The etch step (*O)SiCl3 + HCl(g) → *OH + SiCl4(g) (HCl breaking the last Si-O back bond; once the site has reacted with 2 HCl) on SiO$_{2}$(101) surface in the α-cristobalite phase with a silanol number of 4.9 OH/nm² (single silanols) (lateral cell size: 1.63 nm²) was studied in r2SCAN+rVV10 (remark: this method missed its lab check on barriers), where its activation barrier (from the adsorbed state) equals 1.86 eV, its transition-state energy (relative to the separated reactants) equals 1.36 eV and its reverse barrier (from the adsorbed products) equals 1.27 eV.